Simulation summary

When an adlayer of SiCl on Pt(111) (1.29 nm² cell) is calculated with RPBE//rev-vdW-DF2 (remark: the surface itself rearranges; at best metastable in rev-vdW-DF2), the mean formation energy per adsorbate (8.6 per nm², against SiH4(g), HCl(g) and H2(g)) is -1.82 eV and the mean formation energy per adsorbate (9.3 per nm², against SiH4(g), HCl(g) and H2(g)) is -1.64 eV.
When the etch step (*Ge)(*GeH)2GeH + HF(g) → (*GeH)2GeHF + *GeH (HF breaking the Ge-Ge back bond) on H-terminated Ge(110) (one H per surface Ge atom) (1.36 nm² cell) is calculated with transition-state theory on rev-vdW-DF2//r²SCAN+rVV10 (remark: r2SCAN+rVV10 missed its lab check on barriers), the log10 of the rate of crossing the barrier in s⁻¹ (from the gas at 1 Torr, per free site, 25 °C) is -21.2, the log10 of the rate of crossing the barrier in s⁻¹ (from the gas at 1 Torr, per free site, 250 °C) is -10.7, the log10 of the rate of crossing the barrier in s⁻¹ (from the gas at 1 Torr, per free site, 600 °C) is -5.0 and the log10 of the rate constant of crossing the barrier in s⁻¹ (from the adsorbed state, 25 °C) is -14.4.
When the gas-phase electron-impact dissociative ionization e + TiHCl2 → TiHCl⁺ + Cl + 2e is calculated with r²SCAN-D4//ωB97X-D3(BJ) (remark: not checked against measurements), the thermochemical threshold energy at 0 K is 12.53 eV.
We ran RPBE on rescaled r²SCAN geometries on one N atom captured by the Al monovacancy in RuAl (ruthenium aluminide) [Pm-3m] (remark: not checked against measurements; the lone vacancy reconstructs, with one Ru atom moved from its own site to a site of Al) and found that its log10 of the vacancies per host atom needed to trap half of the N (100 °C) is -8.5, its log10 of the vacancies per host atom needed to trap half of the N (400 °C) is -4.8 and its log10 of the vacancies per host atom needed to trap half of the N (800 °C) is -3.1.
We ran RPBE//rev-vdW-DF2 on Ti(CH3)Cp adsorbed on Si-terminated C54-TiSi2(111) (remark: the same calculation in rev-vdW-DF2 missed its lab check) and found that its formation energy (against Ti(s), CH4(g) and H2(g)) is 6.35 eV.
When gaseous MoCpMe (name: (cyclopentadienyl)(methyl)molybdenum) is calculated with binary-encounter-Bethe (BEB) theory on Hartree-Fock orbitals with an ωB97M-V threshold (remark: not checked against measurements; Hartree-Fock's electronic state may differ from DFT's), the total electron-impact ionization cross section at 50 eV is 19.0 Å², the total electron-impact ionization cross section at 70 eV is 19.9 Å², the total electron-impact ionization cross section at 100 eV is 19.2 Å², the total electron-impact ionization cross section at 200 eV is 15.1 Å², the total electron-impact ionization cross section at 500 eV is 8.79 Å² and the total electron-impact ionization cross section at 1000 eV is 5.32 Å².
We ran RPBE + harmonic transition-state theory on rescaled rev-vdW-DF2 geometries and vibrations on hydrogen diffusion from below toward the Cu(110) surface (1.8 H atoms/nm², from its most stable site up to 2.15 Å deep to that on the surface, no tunneling) and found that its log10 of the rate constant in s⁻¹ (200 °C) is 8.7, its log10 of the rate constant in s⁻¹ (300 °C) is 9.4 and its log10 of the rate constant in s⁻¹ (400 °C) is 10.0.
We ran DFT-HSE06 on a H interstitial in Si2N2O (disilicon dinitride oxide) [Cmc2_1] (net spin 0 μB at charge +1 and 1 μB at charge 0) (remark: a lower electronic state was found; one charge is never the lowest (negative U); the carrier changes its orbital on the way; one vibration describes it poorly; such barriers missed their lab check, and real ones can be far lower) and found that its classical capture barrier from the configuration-coordinate curves (hole capture at charge 0) is 0.07 eV.
When CH3CH2CHC_ads → CH3CHCHC_ads + H_ads on aluminum-terminated theta-phase CuAl2(001) is calculated with optB88-vdW//rev-vdW-DF2 (remark: not checked against measurements), the reaction energy (each species adsorbed separately) is 0.13 eV.
When N-doped amorphous In-Ga-O (one N_O, In:Ga = 1:1) (at an O site originally bonded to Ga at 1.85 Å, Ga at 1.88 Å, Ga at 2.04 Å) is calculated with DD-PBE0 (remark: a learned potential made the glass; not checked against measurements, and a related check on crystals missed; one site in one model), the reaction energy of filling the O vacancy (negative if favourable) (from ½N2, charge 0 when empty and -1 when filled, Fermi level at the conduction band minimum) is -0.61 eV and the reaction energy of filling the O vacancy (negative if favourable) (from ½N2, charge +2 when empty and -1 when filled, Fermi level at the conduction band minimum) is -1.18 eV.
We ran PBE0-D3(BJ) on gaseous WF6(OMe2) and found that its dipole moment is 1.51 D, its HOMO energy is -7.60 eV, its calculated HOMO-LUMO gap is 3.32 eV, its zero-point energy is 249.8 kJ/mol, its standard entropy at 298 K is 505 J/(mol K) and its harmonic wavenumber of the strongest infrared band is 713 cm-1.
When tetragonal (P42/nmc) Hf0.5Zr0.5O2 with Y on 6.25% of the cation sites and compensating vacancies on 1.56% of the O sites (clamped to the polar phase's (111) plane at +2% biaxial strain, in its own lowest orientation, one quasi-random Hf15Zr15Y2O63 cell) is calculated with DFT-PBEsol (remark: not checked against measurements; the tetragonal cell is distorted, and is tetragonal only on average), the mean optical permittivity is 5.24.
When the etch step *Hf + *OH + HCl(g) → *Hf-Cl + H2O(g) (HCl turning OH into H2O; once the site has reacted with 1 HCl) on clean surface of amorphous HfO2 (1.19 nm² cell) is calculated with transition-state theory on HSE06-D3(BJ)//r²SCAN+rVV10 (remark: not checked against measurements; a barrierless path may exist; one patch of a glass that a learned potential made; the products lie above the transition state), the log10 of the rate of crossing the barrier in s⁻¹ (from the gas at 1 Torr, per free site, 25 °C) is 3.5, the log10 of the rate of crossing the barrier in s⁻¹ (from the gas at 1 Torr, per free site, 250 °C) is 3.1, the log10 of the rate of crossing the barrier in s⁻¹ (from the gas at 1 Torr, per free site, 600 °C) is 3.0, the log10 of the rate constant of crossing the barrier in s⁻¹ (from the adsorbed state, 25 °C) is 5.3, the log10 of the rate constant of crossing the barrier in s⁻¹ (from the adsorbed state, 250 °C) is 8.0 and the log10 of the rate constant of crossing the barrier in s⁻¹ (from the adsorbed state, 600 °C) is 9.5.
When the reaction SiI2CH2CHCH2* → SiICH2CHCH2* + I* on Si-terminated MnP-type RhSi(011) (axes b < a < c) is calculated with optB88-vdW//rev-vdW-DF2 (remark: the same calculation in rev-vdW-DF2 missed its lab check; no saddle, as the path falls straight to the products), the energy of the proposed path's top above the adsorbed reactant is 0.19 eV.
We ran DFT-r2SCAN on an In atom (with a share of the trapped electrons; neighbours O at 2.22, 2.32 and 2.52 Å; nearest metal Zn at 3.06 Å; 3.89 Å from the defect) at interstitial H (charge -1; as a hydroxyl; nearest metals Zn at 2.4 Å, Ga at 2.4 Å, Ga at 2.8 Å, Ga at 3.4 Å and Ga at 3.6 Å) in a-InGaZnO4 (cooling rate 270 K/ps) (remark: not checked against measurements; a learned potential made the glass; metals trap two of the electrons, and in HSE06 such forms are almost never as stable as charge +1; includes a lasting rearrangement of the glass; without the cell's charged background, about 0.2 eV higher per unit of positive charge; with the core hole its sign may differ) and found that its initial-state In 1s binding-energy shift (relative to its element's mean in the defect-free film) is 0.45 eV and its initial-state In 1s binding-energy shift (relative to the same atom without the defect) is 0.64 eV.
We ran PBEsol on rescaled r²SCAN geometries on Au (gold) [Fm-3m] and found that its bulk density of states at the Fermi level is 0.284 states/(eV atom).
When Sn in place of one Mo atom 2.4 Å below the Si-terminated Mo3Si(110) surface is calculated with rev-vdW-DF2 (remark: metastable, as a structure with a displaced host atom lies lower), the height of Sn above the clean surface's top atoms is -2.29 Å, the displacement of Sn from the lattice site is 0.09 Å, the distance from Sn to the nearest Mo is 2.61 Å, the distance from Sn to the nearest Si is 2.61 Å, the Bader charge of Sn is 0.12 e and the largest displacement of a host atom is 0.23 Å.
We ran r²SCAN+rVV10 on one NH3 molecule in a-C:H with a hydrogen content of 36 at.% (simulation cell C96H54) (at one cell's bottleneck, in a ring of 17 C atoms, centred 1.54 Å from the nearest atom of the undisturbed glass, closest contact H to H 1.67 Å) (remark: not checked against measurements; the glass is a bond-switching model; for the intact gas, which may also react with the glass) and found that its barrier to permeation (highest point of the easiest path through the glass, relative to the free gas) is 1.79 eV, its barrier to diffusion (highest point of the easiest path through the glass, relative to the lowest site) is 2.19 eV and its zero-point correction to the barrier to permeation is 0.13 eV.
When the reaction CF2Cl(g) + e⁻ → CFCl⁺(g) + F⁻(g) + e⁻ is calculated with CCSD(T)//ωB97X-D3(BJ) (remark: not checked against measurements), the thermochemical threshold energy at 0 K is 10.71 eV.
When the aqueous cleavage of the Si-O bond of Si(OH)F2-OSiH3 (a cluster model of SiO2) by water (3 further explicit waters, in pure water, associative path) is calculated with DLPNO-CCSD(T)/CBS//B3LYP-D4 plus ωB97M-V/SMD solvation (remark: this method missed its lab check; in ωB97M-V/SMD it lies below a neighboring minimum, so is no barrier from that side), the Gibbs energy of the second transition state relative to the separated reactants (H transfer, 25 °C) is 39.4 kJ/mol.
We ran r²SCAN + T-matrix and Boltzmann transport on a Ba-on-C substitution in 3C-silicon carbide (charge +4, no free-carrier scattering) (remark: this method missed its lab check on dopants that give free carriers; the defect's scattering is probably a little low) and found that its lattice thermal conductivity at 300 K (1e17 defects/cm³) is 501 W/(m K), its lattice thermal conductivity at 300 K (1e18 defects/cm³) is 480 W/(m K), its lattice thermal conductivity at 300 K (1e19 defects/cm³) is 371 W/(m K) and its lattice thermal conductivity at 300 K (1e20 defects/cm³) is 151 W/(m K).
We ran B2GP-PLYP-D3(BJ)//ωB97X-D3(BJ) on the dipolar dissociation (DD) channel e⁻ + SiF2(OH) → [OH]⁻ + [SiF2]⁺ + e⁻ (gas phase) (remark: not checked against measurements) and found that its thermochemical threshold energy at 0 K is 12.33 eV.
When a Sb-on-Se substitution in 2H-tungsten diselenide (in the growth that favours it most, with chemical potentials relative to the elements of 0 eV for Sb and -0.92 eV for Se) is calculated with r²SCAN+rVV10 with HSE06 band edges + a hydrogenic model with r²SCAN's band mass (remark: not checked against measurements), the formation energy with Fermi level at valence band top (charge 0) is 1.62 eV.
When yttrium and phosphorus co-doped Hf0.5Zr0.5O2, monoclinic P21/c polymorph, 9.38% and 9.38% of cation sites respectively (stress-free, one quasi-random Hf13Zr13Y3P3O64 cell) is calculated with r²SCAN+rVV10 (remark: a more distorted form of the stress-free monoclinic phase is lower), the density is 7.246 g/cm³ and the effective polar phonon frequency is 338 cm-1.